First-principles data

Task: estimate the hybrid DFT (HSE06) result for β-Sn3N4 (space group P63/m).
Answer: calculated band gap 1.5 eV
Experimentally, Sn3N4 (γ, spinel, Fd-3m) has a band gap of 1.6 eV (direct, approximate).

Task: estimate the HSEsol+SOC result for Zr3GaO (space group Cmcm).
Answer: calculated band gap 0.0 eV

Task: estimate the HISS result for the (110) BaKSb surface (space group F-43m, cubic) (slab thickness = 14.4 Å).
Answer: calculated band gap 1.4 eV

Q: What does HISS give for the (100) SnGe₇C₂ surface (space group I-4m2, tetragonal) (slab thickness = 5.6 Å)?
A: The calculated band gap is 0.0 eV.